1. hexagonal La2O3 (P-3m1), interstitial H next to interstitial O, in its lowest form at each charge: DD-r2SCAN (remark: not checked against measurements) minimum eigenvalue of the elastic dipole tensor P(q = -1), electron chemical potential at the VBM (positive for a defect that expands the host) 11.9 eV, middle eigenvalue of the elastic dipole tensor, charge state -1, EF at the valence band maximum (positive for lattice expansion) 16.1 eV, highest principal component of the elastic dipole tensor, P_max (charge state -1, Fermi level at the valence band maximum, positive for expansion of the host) 27.3 eV
2. alpha-aluminum(III) oxide (No. 167), v_O, minimum-energy configuration at every charge state: r2SCAN (remark: the supercell may bias an open shell's anisotropy; not checked against measurements) minimum eigenvalue of the elastic dipole tensor P(q = +1), electron chemical potential at the VBM (positive for a defect that expands the host) -2.4 eV, middle eigenvalue of the elastic dipole tensor, charge state +1, EF at the valence band maximum (positive for lattice expansion) -0.7 eV, highest principal component of the elastic dipole tensor, P_max (charge state +1, Fermi level at the valence band maximum, positive for expansion of the host) 6.6 eV
3. Cu (Fm-3m), In on Cu's site next to a vacancy of Cu, in the lowest form on its migration path: PBEsol (remark: this method missed its lab check) P_min, lowest principal value of the elastic dipole tensor Pij (P > 0 for expansion) 2.9 eV, middle principal value of the elastic dipole tensor Pij (positive = expands the crystal) 5.7 eV, maximum eigenvalue of the elastic dipole tensor Pij (positive = expansive) 6.6 eV
4. rock-salt zirconium(III) nitride (No. 225), O_N-v_N pair, in the lowest-energy configuration along its migration path: RPBE (remark: a rival form or path lies close; not checked against measurements) P_min, lowest principal value of the elastic dipole tensor Pij (P > 0 for expansion) 0.8 eV, middle principal value of the elastic dipole tensor Pij (positive = expands the crystal) 1.3 eV, maximum eigenvalue of the elastic dipole tensor Pij (positive = expansive) 1.5 eV
5. alpha-quartz germanium(IV) oxide (No. 152), B_Ge, minimum-energy configuration at every charge state: DD-r2SCAN (remark: not checked against measurements) minimum eigenvalue of the elastic dipole tensor P(q = -1), electron chemical potential at the VBM (positive for a defect that expands the host) -7.1 eV, middle eigenvalue of the elastic dipole tensor, charge state -1, EF at the valence band maximum (positive for lattice expansion) -6.0 eV, highest principal component of the elastic dipole tensor, P_max (charge state -1, Fermi level at the valence band maximum, positive for expansion of the host) -2.8 eV
6. wurtzite gallium mononitride, F_N-Hᵢ pair, minimum-energy configuration at every charge state: HSE06 (remark: not checked against measurements) minimum eigenvalue of the elastic dipole tensor P(q = +1), electron chemical potential at the VBM (positive for a defect that expands the host) 7.3 eV, middle eigenvalue of the elastic dipole tensor, charge state +1, EF at the valence band maximum (positive for lattice expansion) 10.2 eV, highest principal component of the elastic dipole tensor, P_max (charge state +1, Fermi level at the valence band maximum, positive for expansion of the host) 17.0 eV
7. monoclinic HfO2 (P21/c), C on O's site next to a vacancy of O, in its lowest form at each charge: r2SCAN (remark: not checked against measurements) P_min (q = 0), lowest principal value of the elastic dipole tensor Pij (P > 0 for expansion) 3.3 eV, intermediate eigenvalue of the elastic dipole tensor in charge state 0 (positive for lattice expansion) 5.1 eV, largest principal value of the elastic dipole tensor in charge state 0 (positive for lattice expansion) 8.9 eV
8. wurtzite AlN (P63mc), Si on Al's site next to interstitial N, in its lowest form at each charge: r2SCAN (remark: not checked against measurements) P_min (q = 0), lowest principal value of the elastic dipole tensor Pij (P > 0 for expansion) 3.7 eV, intermediate eigenvalue of the elastic dipole tensor in charge state 0 (positive for lattice expansion) 4.1 eV, largest principal value of the elastic dipole tensor in charge state 0 (positive for lattice expansion) 20.7 eV
9. bixbyite In2O3 (Ia-3), interstitial Ge, in the lowest form on its migration path: PBEsol (remark: depends on the cell's size; a rival form or path lies close; not checked against measurements) minimum eigenvalue of the elastic dipole tensor P(q = +4), electron chemical potential at the VBM (positive for a defect that expands the host) 26.0 eV, middle eigenvalue of the elastic dipole tensor, charge state +4, EF at the valence band maximum (positive for lattice expansion) 29.1 eV, highest principal component of the elastic dipole tensor, P_max (charge state +4, Fermi level at the valence band maximum, positive for expansion of the host) 33.3 eV
10. theta-tantalum(III) nitride (No. 187), Au_Ta: RPBE (remark: not checked against measurements) P_min, lowest principal value of the elastic dipole tensor Pij (P > 0 for expansion) 1.6 eV, middle principal value of the elastic dipole tensor Pij (positive = expands the crystal) 11.0 eV, maximum eigenvalue of the elastic dipole tensor Pij (positive = expansive) 11.0 eV
11. zinc-blende SiGe (No. 216), interstitial vanadium, chemically ordered alloy, most stable configuration at every charge state: DD-r2SCAN (remark: the spin is unsure; not checked against measurements) minimum eigenvalue of the elastic dipole tensor P(q = +1), electron chemical potential at the VBM (positive for a defect that expands the host) 4.5 eV, middle eigenvalue of the elastic dipole tensor, charge state +1, EF at the valence band maximum (positive for lattice expansion) 5.5 eV, highest principal component of the elastic dipole tensor, P_max (charge state +1, Fermi level at the valence band maximum, positive for expansion of the host) 5.5 eV
12. CuAu-I ordered GaInAs₂, As_In, chemically ordered alloy, most stable configuration at every charge state: DD-r2SCAN (remark: not checked against measurements) minimum eigenvalue of the elastic dipole tensor P(q = +2), electron chemical potential at the VBM (positive for a defect that expands the host) -5.5 eV, middle eigenvalue of the elastic dipole tensor, charge state +2, EF at the valence band maximum (positive for lattice expansion) 1.3 eV, highest principal component of the elastic dipole tensor, P_max (charge state +2, Fermi level at the valence band maximum, positive for expansion of the host) 1.3 eV
13. β-Si3N4 (P63/m), P on Si's site next to P on Si's site, in its lowest form at each charge: HSE06 (remark: not checked against measurements) minimum eigenvalue of the elastic dipole tensor P(q = -2), electron chemical potential at the VBM (positive for a defect that expands the host) 2.2 eV, middle eigenvalue of the elastic dipole tensor, charge state -2, EF at the valence band maximum (positive for lattice expansion) 6.4 eV, highest principal component of the elastic dipole tensor, P_max (charge state -2, Fermi level at the valence band maximum, positive for expansion of the host) 10.0 eV
14. sinoite (disilicon dinitride oxide), C_N, minimum-energy configuration at every charge state: r2SCAN (remark: the supercell may bias an open shell's anisotropy; not checked against measurements) P_min (q = 0), lowest principal value of the elastic dipole tensor Pij (P > 0 for expansion) 2.1 eV, intermediate eigenvalue of the elastic dipole tensor in charge state 0 (positive for lattice expansion) 4.4 eV, largest principal value of the elastic dipole tensor in charge state 0 (positive for lattice expansion) 6.4 eV
15. α-germanium, Oᵢ-Oᵢ pair, minimum-energy configuration at every charge state: DD-r2SCAN P_min (q = 0), lowest principal value of the elastic dipole tensor Pij (P > 0 for expansion) 5.3 eV, intermediate eigenvalue of the elastic dipole tensor in charge state 0 (positive for lattice expansion) 10.0 eV, largest principal value of the elastic dipole tensor in charge state 0 (positive for lattice expansion) 15.1 eV
16. rhombohedral LaAlO3 (R-3c), Cu on Al's site, in its lowest form at each charge: HSE06 (remark: rough, as the host's stress is far from linear; the supercell may bias an open shell's anisotropy; not checked against measurements) minimum eigenvalue of the elastic dipole tensor P(q = -1), electron chemical potential at the VBM (positive for a defect that expands the host) 8.8 eV, middle eigenvalue of the elastic dipole tensor, charge state -1, EF at the valence band maximum (positive for lattice expansion) 11.4 eV, highest principal component of the elastic dipole tensor, P_max (charge state -1, Fermi level at the valence band maximum, positive for expansion of the host) 12.4 eV